{"compound": "4H-SiC", "space_group": "P63mc", "system": "Al on Si's site next to a vacancy of Si, on the hexagonal site of Si and the quasi-cubic site of Si, net spin 2 μB at charge -1 and 3 μB at charge -2", "method": "HSE", "remark": "the same atoms are lower as another defect; the spin is unsure; may be a broken-symmetry spin state; the pair isn't bound at some charges; such energies were too low in their lab check", "vertical photoluminescence energy for electron capture at charge -1 [eV]": 1.21, "vertical electron photoionization energy of the defect in charge state -2 [eV]": 1.68, "classical (Franck-Condon) emission energy for radiative hole capture at charge -2 [eV]": 1.46, "Franck-Condon photoionization energy for hole release from charge -1 [eV]": 1.93}
{"compound": "the gas-phase dissociative ionization e⁻ + SnHEt3 → SnEt3 + H⁺ + 2 e⁻", "method": "CCSD(T)//ωB97X-D3(BJ)", "remark": "not checked against measurements", "0 K thermochemical threshold energy [eV]": 16.83}
{"compound": "a free-standing (001) film of 6 cation layers cut from antipolar orthorhombic (Pbca) ZrO2", "system": "indexed on a 10.1 × 5.3 × 5.1 Å cell, bare, doped with 2 Y for Zr and 1 O vacancy per 53 Å² cell, dopants in the outermost cation layer", "method": "LDA on r2SCAN+rVV10 geometries", "remark": "not checked against measurements; includes a lasting rearrangement of the host", "dopant solution energy (bixbyite Y₂O₃ consumed, monoclinic ZrO₂ formed) [eV per Y]": -0.288, "change in vacuum-level discontinuity on dopant incorporation (surface near the dopants minus remote surface) [eV]": -0.02}
{"compound": "Zr at the coincidence interface of Al(111) with Ti-terminated TiN(111)", "system": "one solute atom per 0.90 nm², matched at 13:12 surface cells, rotated by 16.1°, TiN strained by -1.7% and -1.7%", "method": "GGA-PBEsol", "remark": "not checked against measurements; an idealized interface, with no sites tried inside the TiN; may depend on the cell's size", "solute binding energy at the most stable site relative to a substitutional site in bulk Al, negative if bound [eV]": -0.37}
{"compound": "CH₃O adsorbed on Si/Ti-terminated Ti₅Si₃(0001)", "system": "surface cell area 1.44 nm²", "method": "rev-vdW-DF2", "remark": "the program warned about an electronic state", "WF at 5.6 per nm² [eV]": 3.33, "q_Bader per adsorbate (average, 5.6 nm⁻²) [e]": -0.60}
{"compound": "SiH₂I on Si-precovered (13.7 nm⁻²), Si-terminated NbSi₂(10-12)", "system": "surface cell area 1.53 nm²", "method": "r2SCAN+rVV10//rev-vdW-DF2", "remark": "the same calculation in rev-vdW-DF2 missed its lab check on clean surfaces; a bond is so stretched that an adsorbate may be little more than its pieces; the layer has a lower arrangement that the search missed; the clean surface was searched harder than the layer", "change in adsorbate binding energy from the clean surface (positive = weakened, negative = strengthened) [eV]": 0.38}
{"compound": "gallium zinc oxide (amorphous, 2 Ga per 1 Zn)", "system": "Ga atom (bonded to 5 O; 2.46 Å from the defect) at interstitial H (charge +1; as a hydroxyl; nearest metals Ga at 2.3 Å, Ga at 2.5 Å, Ga at 2.5 Å, Ga at 2.7 Å and Zn at 2.8 Å)", "method": "r²SCAN", "remark": "not checked against measurements; a learned potential made the glass; includes a lasting rearrangement of the glass; without the cell's charged background, about 0.2 eV higher per unit of positive charge; with the core hole its sign may differ", "Ga 1s BE shift (initial state only) vs. mean Ga BE of the defect-free film [eV]": 0.17, "initial-state chemical shift of the Ga 1s XPS binding energy from the same atom's defect-free value [eV]": 0.32}
{"compound": "diamond-cubic germanium", "system": "Au(Ge), at the measured lattice, charge 0, spin 1/2, about Cs symmetry, nucleus: Ge with 4 Ge at 2.44 to 2.45 Å, 4.0 Å from the atom with the most spin, mean of 2 alike", "method": "PBEsol on HSE06 geometries", "remark": "sensitive to the k-mesh", "local spin population from Voronoi analysis [electrons]": 0.014}
{"compound": "H_i in the interfacial region of Al₂O₃ on Si(001)", "system": "0.1 Å into the Si from interface 1, the upper (001) face of Si against Al2O3, bonded to 1 O at charge +1, bonded to 1 Si at charge -1", "method": "HSE", "remark": "one site in one model", "spin-only total magnetic moment of the supercell, charge state -1 [Bohr magnetons]": 0.00, "shortest bond distance from the H atom, to a neighbouring Si, charge state -1 [Å]": 1.502, "IAO atomic charge of H for the defect in charge state -1 [e]": -0.17}
{"compound": "single interstitial In atom in a-La₂O₃", "system": "defect charge +2, E_F at mid-gap, mean over cells (lowest-energy site in each)", "method": "r2SCAN+rVV10 on r2SCAN geometries", "remark": "not checked against measurements; a learned potential made the glass; an electronic state is unsure; the glass settled further in some cells", "solution energy with respect to elemental bulk In [eV]": -0.06, "incorporation energy relative to an isolated In atom [eV]": -2.70}
{"compound": "homogeneous gas reaction RuOF₄ + NH₃ → Ru(NH₂)(OH)F₄ (addition route)", "method": "ωB97M-V//ωB97X-D3(BJ)", "remark": "not checked against measurements; spin-contaminated", "Δ_rH(298 K) [kJ mol⁻¹]": -27.3, "Gibbs free energy of reaction at 100 °C and 1 bar [kJ mol⁻¹]": 12.1, "Gibbs free energy of reaction at 200 °C and 1 bar [kJ mol⁻¹]": 22.6, "Gibbs free energy of reaction at 300 °C and 1 bar [kJ mol⁻¹]": 32.6, "Gibbs free energy of reaction at 400 °C and 1 bar [kJ mol⁻¹]": 42.4}
{"compound": "gallium zinc oxide (amorphous, 5 Ga per 1 Zn)", "system": "O atom (neighbours Ga at 1.91 Å (which has 5 O), Ga at 1.92 Å (5 O), Zn at 2.02 Å (5 O); 2.94 Å from the defect) at an O vacancy (charge 0; the missing O was bonded to 2 Ga and 2 Zn; nearest metals Ga at 1.5 Å, Ga at 1.7 Å, Zn at 2.5 Å, Zn at 2.6 Å and Ga at 3.3 Å), broadened by 1 eV, energy scale aligned to the experimental peak of ZnO", "method": "r2SCAN with half a core hole", "remark": "not checked against measurements; a learned potential made the glass", "O K-edge absorption cross section at the 1st of 3 peaks [Mb]": 1.28, "O K-edge absorption cross section at the 2nd of 3 peaks [Mb]": 0.76, "σ_peak (O K-edge XAS, peak 3 of 3) [Mb]": 0.98}